Calculated properties

Formula & Space group & System & Method & Remark & Result \\
\hline
Hf(HI)(NH)I2 adsorbed on Hf/N-terminated HfN(100) & - & - & rev-vdW-DF2 & the program warned about an electronic state & shortest interfacial Hf–N bond, adsorbate Hf to surface N 2.15 Å; nearest-neighbour distance from adsorbate Hf to surface Hf 3.08 Å; shortest interfacial I–Hf bond, adsorbate I to surface Hf 2.97 Å; shortest interfacial N–Hf bond, adsorbate N to surface Hf 2.10 Å; longest Hf–I bond in the adsorbed species 3.02 Å; length of the I–H bond in the adsorbed state 1.86 Å \\
H at the coincidence interface of Mo(110) with TiN(001) & - & one solute atom per 0.84 nm², matched at 12:10 surface cells, rotated by 26.2°, TiN strained by -1.9% and -4.1% & DFT-r2SCAN & not checked against measurements; an idealized interface, with no sites tried inside the TiN; the fracture surfaces are metastable & free surface segregation energy, bulk Mo interstitial site → TiN fracture surface (negative when surface-bound) -0.45 eV \\
polar orthorhombic (Pca21) ZrO$_{2}$ with Ge on 6.25% of the cation sites & - & biaxially strained (-2%) (111) film, one Zr$_{30}$Ge$_{2}$O$_{64}$ special quasi-random supercell, monodomain state, direction 1 the long axis and direction 3 the polar axis, with P measured from fluorite & DFT (LDA) & not checked against measurements & piezoelectric charge constant d$_{33}$,f of a clamped film, perpendicular to the film plane -7.94 pm/V \\
bulk MgCl2 & R-3m & etch reaction MgCl2(s) + 2 NH3(g) → Mg(NH2)2(g) + 2 HCl(g) & r²SCAN+rVV10 & - & overall reaction energy, normalised to the number of atoms removed 5.80 eV \\
gas-phase dissociative electron attachment e⁻ + Ti(vinyl)Cl3 → TiCl3⁻ + C2H3 & - & - & ωB97M-V//ωB97X-D3(BJ) & not checked against measurements; unsure, as CCSD(T) disagrees & E$_{th}$ (thermochemical, 0 K) 0.22 eV \\
amorphous InGaZnO4 & - & O atom (bonded to 1 In, 1 Ga and 1 Zn; 3.75 Å from the defect) at interstitial H (charge -1; as H on metal; nearest metals Ga at 1.7 Å, Zn at 1.7 Å, Ga at 3.0 Å, In at 3.3 Å and Ga at 3.4 Å) & LAK on r²SCAN geometries & such values missed their lab check; a learned potential made the glass; the structure isn't a minimum in HSE06; usually not the lowest form at this charge & ¹⁷O QCC (C_Q) 4.40 MHz \\
gas-phase reaction SnH3Et → SnH2 + C2H6 & - & - & PBE0-D3(BJ) & not checked against measurements & reaction enthalpy change, ΔH$_{rxn}$ (298 K) 56.6 kJ/mol; reaction entropy at 298 K and 1 bar 133 J/(mol K) \\
dissociation of adsorbed HF into adsorbed F and H on Si-terminated hexagonal MoSi$_{2}$(10$\bar{1}$1) & - & - & RPBE//rev-vdW-DF2 & not checked against measurements & Δ$_{r}$E for separately adsorbed species -1.22 eV \\
Ge vacancy near the interface of pseudomorphic Si$_{0.75}$Ge$_{0.25}$ on Si(001) & - & distance from interface 1 into Si$_{0.75}$Ge$_{0.25}$ = 2.1 Å, 4 bonds to Si & HISS & one site in one model; a nearby site is lower; a lower state of another sort isn't counted; the same calculation in HSE06 missed its lab check & U_eff (q = +1) 0.23 eV; U_eff (q = 0) 0.53 eV; U_eff (q = -1) 0.19 eV \\
C on Si's site near the interface of nitrided SiO2 on 4H-SiC(11-20) & - & 3.7 Å into the 4H-SiC from interface 2, at a site bonded to 4 C & DFT-HSE06 & one site in one model; this method missed its lab check & U_eff (q = 0) 3.40 eV; U_eff (q = -1) 0.06 eV \\
cubic indium arsenide & #216 & Zn$_\text{In}$ defect, charge -1, defect conc. 1E20 cm-3, w/o free-carrier scattering & r²SCAN + T-matrix and Boltzmann transport & this method missed its lab check on dopants that give free carriers; the defect's scattering is probably a little low; the change in the bonds probably reaches beyond the atoms calculated; the host's gap nearly or wholly closes in this functional & relative reduction in κ$_{ph}$ (300 K) 16 %; thermal resistivity increment ΔW (300 K) 7.6 m K/kW \\
CH$_{3}$CHC* → CH$_{2}$CHC* + H* on Si-terminated TiSi(210) (b < c < a) & - & - & RPBE//rev-vdW-DF2 & not checked against measurements & Δ$_{r}$E for separately adsorbed species 0.29 eV \\
NaAuSn & #62 & crystal structure from r2SCAN, cell edges b, a, c in order of increasing length & r²SCAN + Boltzmann transport with a constant mean free path & not checked against measurements & [ρ(B) − ρ(0)]/ρ(0) (orbital, B ⊥ J, mean of three axes, Bλ = 100 T nm) 1.3 %; [ρ(B) − ρ(0)]/ρ(0) (orbital, B ⊥ J, mean of three axes, Bλ = 1000 T nm) 37 %; orbital magnetoresistance with field parallel to current (average of three axes, B times mean free path = 100 T nm) 0.60 %; orbital magnetoresistance with field parallel to current (average of three axes, B times mean free path = 1000 T nm) 11 % \\
monoclinic P21/c Hf$_{0.5}$Zr$_{0.5}$O$_{2}$ & - & coherent with the (001) plane of the polar phase at -1% biaxial strain, in its own most stable orientation, one SQS supercell (Hf$_{16}$Zr$_{16}$O$_{64}$) & r²SCAN+rVV10 & - & ECN of Hf 6.7; average first-shell bond length of Hf 2.119 Å; ECN of Zr 6.7; average first-shell bond length of Zr 2.130 Å; ECN of O 3.4; average first-shell bond length of O 2.124 Å \\
α-cristobalite SiO$_{2}$(101) with a surface fluorine density of 4.9 nm⁻² & - & etch step (*O)2SiF2 + CF4(g) → (*O)SiF3 + *OCF3 (CF4 breaking the Si-O back bond; once the site has reacted with 1 HF), supercell cross-section 1.63 nm² & transition-state theory on HSE06-D3(BJ)//r²SCAN+rVV10 with a ωB97M-V cluster correction & r2SCAN+rVV10 missed its lab check on barriers & log10 of the rate of passage through the TS in s⁻¹ per free site from the gas-phase reactant at 1 Torr and 25 °C -56.0; log10 of the rate of passage through the TS in s⁻¹ per free site from the gas-phase reactant at 1 Torr and 250 °C -31.3; log10 of the rate of passage through the TS in s⁻¹ per free site from the gas-phase reactant at 1 Torr and 600 °C -17.9; log base 10 of the per-second reaction rate constant of the adsorbed species at 25 °C -48.0; log base 10 of the per-second reaction rate constant of the adsorbed species at 250 °C -22.5 \\
α-PbO2-type TiO2 with 2 Nd for Ti and 1 O vacancy in 12 formula units & - & lowest arrangement found, stress-free, space group P1 & HSE06 on r²SCAN+rVV10 geometries & not checked against measurements; the α-PbO2-type cell is partly reconstructed; the α-PbO2-type cell's phonons weren't tested; 4f levels left out & computed band gap E$_{g}$ 4.08 eV \\